{"compound": "LiAg2BiCl6", "space_group": "R3", "method": "DFT (r2SCAN)", "remark": "doubtful", "reciprocal of the direction-averaged inverse hole effective mass [mₑ]": 2.285}
{"compound": "rhombohedral KIrSe₂", "space_group": "#166", "method": "DFT (LDA)", "reciprocal of the direction-averaged inverse hole effective mass [mₑ]": 0.755}
{"compound": "CdHgZn4S2Te4", "space_group": "C222", "method": "vdW-DF3-opt2", "reciprocal of the direction-averaged inverse hole effective mass [mₑ]": 0.106}
{"compound": "SrAg2Se2", "space_group": "P-3m1", "method": "N12", "reciprocal of the direction-averaged inverse hole effective mass [mₑ]": 0.211, "isotropic shear modulus μ (Hill approximation) [GPa]": 20.71, "Young's modulus E in the Hill approximation [GPa]": 54.59, "C11 [GPa]": 83.86, "C12 [GPa]": 35.54}
{"compound": "trigonal InAlWO₆", "space_group": "#163", "method": "r2SCAN+D3(BJ)-ATM", "reciprocal of the direction-averaged inverse hole effective mass [mₑ]": 1.754}
{"compound": "monoclinic Ag₄C₂S₃O₃", "space_group": "#6", "method": "DFT (LDA)", "reciprocal of the direction-averaged inverse hole effective mass [mₑ]": 1.062}
{"compound": "Ag2AlBS4", "space_group": "I-4", "method": "optB88-vdW", "reciprocal of the direction-averaged inverse hole effective mass [mₑ]": 0.917}
{"compound": "Cs2AgCl7", "space_group": "I4/mmm", "method": "SCAN", "remark": "doubtful", "reciprocal of the direction-averaged inverse hole effective mass [mₑ]": 1.177}
{"compound": "monoclinic Rb₂SnF₂Cl₄", "space_group": "#12", "method": "WC", "remark": "doubtful", "reciprocal of the direction-averaged inverse hole effective mass [mₑ]": 1.899}
{"compound": "monoclinic Cs₂Au₂TeSe₅", "space_group": "#5", "method": "DFT (r2SCAN)", "reciprocal of the direction-averaged inverse hole effective mass [mₑ]": 0.692, "maximum zone-centre vibrational frequency of the computational cell [1/cm]": 236.4, "mixing energy relative to CsAuSe₃ and CsAuTe₃ in the C2/c structure [meV per atom]": -6.727}
{"compound": "tetragonal Li₃Hg₂In₃Te₈", "space_group": "#81", "method": "SCAN+rVV10", "reciprocal of the direction-averaged inverse hole effective mass [mₑ]": 0.274}
{"compound": "Al2GeO5", "space_group": "Cmcm", "method": "DFT (r2SCAN)", "reciprocal of the direction-averaged inverse hole effective mass [mₑ]": 2.085}
{"compound": "Mg6CdO7", "space_group": "R-3m", "method": "TASK", "reciprocal of the direction-averaged inverse hole effective mass [mₑ]": 1.267}
{"compound": "monoclinic ScNbO₄", "space_group": "#12", "method": "DFT-PBEsol", "remark": "doubtful", "reciprocal of the direction-averaged inverse hole effective mass [mₑ]": 5.742}
{"compound": "rhombohedral Cs₅H₄F", "space_group": "#166", "method": "DFT-PBEsol", "reciprocal of the direction-averaged inverse hole effective mass [mₑ]": 1.007, "isotropic shear modulus μ (Hill approximation) [GPa]": 8.06, "Young's modulus E in the Hill approximation [GPa]": 19.82, "C11 [GPa]": 22.25, "C12 [GPa]": 6.13}
{"compound": "trigonal In₂WO₆", "space_group": "#162", "method": "DFT-PBEsol", "remark": "doubtful", "reciprocal of the direction-averaged inverse hole effective mass [mₑ]": 1.087}
{"compound": "monoclinic GaAl₂As₂P", "space_group": "#8", "method": "mTASK", "reciprocal of the direction-averaged inverse hole effective mass [mₑ]": 0.305}
{"compound": "AgAlGeSe4", "space_group": "I-4", "method": "TM", "reciprocal of the direction-averaged inverse hole effective mass [mₑ]": 1.159}
{"compound": "hexagonal BaCaCO₃F₂", "space_group": "#194", "method": "r2SCAN+D4", "reciprocal of the direction-averaged inverse hole effective mass [mₑ]": 1.326}
{"compound": "triclinic H₂InCl₅", "space_group": "#1", "method": "rVV10", "reciprocal of the direction-averaged inverse hole effective mass [mₑ]": 1.538, "isotropic shear modulus μ (Hill approximation) [GPa]": 4.68, "Young's modulus E in the Hill approximation [GPa]": 12.07, "Voigt-Reuss-Hill Poisson ratio ν_VRH": 0.289}
{"compound": "orthorhombic BeGePAs", "space_group": "#24", "method": "DFT (r2SCAN)", "reciprocal of the direction-averaged inverse hole effective mass [mₑ]": 0.240, "isotropic shear modulus μ (Hill approximation) [GPa]": 63.87, "Young's modulus E in the Hill approximation [GPa]": 152.8, "Voigt-Reuss-Hill Poisson ratio ν_VRH": 0.196, "longitudinal acoustic velocity (polycrystalline average) [km/s]": 6.356}
{"compound": "rhombohedral CdSnCl₆", "space_group": "#148", "method": "rev-vdW-DF2+SOC", "remark": "doubtful", "reciprocal of the direction-averaged inverse hole effective mass [mₑ]": 2.129}
{"compound": "cubic Ba₂GaNbO₆", "space_group": "#225", "method": "DFT (LDA)", "remark": "doubtful", "reciprocal of the direction-averaged inverse hole effective mass [mₑ]": 1.246}
{"compound": "rhombohedral Ca₂LaNbO₆", "space_group": "#146", "method": "DFT-PBEsol", "reciprocal of the direction-averaged inverse hole effective mass [mₑ]": 2.887, "isotropic shear modulus μ (Hill approximation) [GPa]": 49.03, "Young's modulus E in the Hill approximation [GPa]": 129.7, "C11 [GPa]": 219.5, "C12 [GPa]": 111.2}
{"compound": "Na2ZnO2", "space_group": "I4/mmm", "method": "OFR2", "remark": "doubtful", "reciprocal of the direction-averaged inverse hole effective mass [mₑ]": 1.929}
{"compound": "rhombohedral MgCd₃Zn₃S₇", "space_group": "#160", "method": "PBEsol+D3(BJ)", "reciprocal of the direction-averaged inverse hole effective mass [mₑ]": 0.437}
{"compound": "trigonal PbZnTe₂", "space_group": "#156", "method": "DFT (r2SCAN)", "reciprocal of the direction-averaged inverse hole effective mass [mₑ]": 0.222}
{"compound": "cubic Rb₂AuI", "space_group": "#225", "method": "DFT-PBEsol", "reciprocal of the direction-averaged inverse hole effective mass [mₑ]": 0.702, "isotropic shear modulus μ (Hill approximation) [GPa]": 8.04, "Young's modulus E in the Hill approximation [GPa]": 20.36, "C11 [GPa]": 27.32, "C12 [GPa]": 8.09}
{"compound": "KCdP", "space_group": "P63/mmc", "method": "GAM", "reciprocal of the direction-averaged inverse hole effective mass [mₑ]": 0.121, "isotropic shear modulus μ (Hill approximation) [GPa]": 18.38, "Young's modulus E in the Hill approximation [GPa]": 45.02, "C11 [GPa]": 82.12, "C12 [GPa]": 28.41}
{"compound": "Cu2BiAlOSe3", "space_group": "P1", "method": "DFT-PBEsol", "remark": "doubtful: it relaxed to a cell whose proportions differ from the given one's by over 8%", "reciprocal of the direction-averaged inverse hole effective mass [mₑ]": 1.218, "isotropic shear modulus μ (Hill approximation) [GPa]": 22.97, "Young's modulus E in the Hill approximation [GPa]": 62.14, "Voigt-Reuss-Hill Poisson ratio ν_VRH": 0.353, "longitudinal acoustic velocity (polycrystalline average) [km/s]": 3.971}
{"compound": "monoclinic Sn₂HfSiO₈", "space_group": "#12", "method": "DFT-PBEsol", "reciprocal of the direction-averaged inverse hole effective mass [mₑ]": 1.692, "isotropic shear modulus μ (Hill approximation) [GPa]": 106.7, "Young's modulus E in the Hill approximation [GPa]": 274.3, "Voigt-Reuss-Hill Poisson ratio ν_VRH": 0.285, "longitudinal acoustic velocity (polycrystalline average) [km/s]": 7.043}
{"compound": "YPb2BiO6", "space_group": "C2/m", "method": "DFT (r2SCAN)", "reciprocal of the direction-averaged inverse hole effective mass [mₑ]": 1.515}